First-principles data

pristine (111) facet of Ag, ordered monolayer of the amine C18H39N (R-NH2 → RNH2*, R = octadecyl), coverage 5.56 molecules nm⁻², 2 per surface cell by optB88-vdW on rev-vdW-DF2 geometries (remark: this kind of calculation missed its lab check; such changes were mostly too negative; noisy by about 0.05 eV; not every molecule is bonded to the surface) -> ΔWF upon coating -1.84 eV
pristine (111) facet of Au, ordered monolayer of the phosphonic acid C10H6F17O3P (R-PO(OH)2 → RPO3* + H2, R = 1H,1H,2H,2H-perfluorodecyl), coverage 3.43 molecules nm⁻², 1 per surface cell by rev-vdW-DF2 (remark: this kind of calculation missed its lab check; such changes were mostly too negative; without the herringbone reconstruction) -> ΔWF upon coating 1.88 eV
pristine (111) facet of Rh, ordered monolayer of the carboxylic acid C12H24O2 (R-COOH → RCOO* + ½ H2, R = undecyl), coverage 4.02 molecules nm⁻², 1 per surface cell by BEEF-vdW on rev-vdW-DF2 geometries (remark: this kind of calculation missed its lab check; such changes were mostly too negative) -> ΔWF upon coating -1.28 eV
α-Al2O3 (surface orientation (1-102), no adsorbates), ordered monolayer of the alcohol C10H5F17O (R-OH → RO* + H*, R = 1H,1H,2H,2H-perfluorodecyl, H* on a surface anion), coverage 2.74 molecules nm⁻², 2 per surface cell by rev-vdW-DF2 (remark: this kind of calculation missed its lab check; such changes were mostly too negative) -> coating-induced work function change Δφ from the vacuum level shift under flat-band conditions 0.29 eV
bare rutile TiO2(110), ordered monolayer of the phosphonic acid C7H9O3P (R-PO(OH)2 → RPO3H* + H*, R = benzyl, H* on a surface anion), 3.49 molecules per nm², 2 per cell by r2SCAN+rVV10 on rev-vdW-DF2 geometries (remark: this kind of calculation missed its lab check; sensitive to the slab's thickness; such changes were mostly too negative; protons moved, so the layer isn't quite the equation's product) -> coating-induced work function change Δφ from the vacuum level shift under flat-band conditions -1.52 eV
bare monoclinic ZrO2(001), ordered monolayer of the carboxylic acid C7H6O2 (R-COOH → RCOO* + H*, R = phenyl, H* on a surface anion), 3.73 molecules per nm², 1 per cell by rev-vdW-DF2 (remark: this kind of calculation missed its lab check; such changes were mostly too negative; the surface may rebuild to a lower form; includes a rearrangement of the surface) -> coating-induced work function change Δφ from the vacuum level shift under flat-band conditions -1.98 eV
pristine (111) facet of Ni, ordered monolayer of the carboxylic acid C12H24O3 (R-COOH → RCOO* + ½ H2, R = 11-hydroxyundecyl), coverage 4.81 molecules nm⁻², 1 per surface cell by r2SCAN+rVV10 on rev-vdW-DF2 geometries (remark: this kind of calculation missed its lab check; such changes were mostly too negative) -> ΔWF upon coating -2.11 eV
pristine (111) facet of Pt, ordered monolayer of the carboxylic acid C7HF5O2 (R-COOH → RCOO* + ½ H2, R = pentafluorophenyl), coverage 3 molecules nm⁻², 1 per surface cell by r2SCAN+rVV10 on rev-vdW-DF2 geometries (remark: this kind of calculation missed its lab check; such changes were mostly too negative) -> ΔWF upon coating -0.47 eV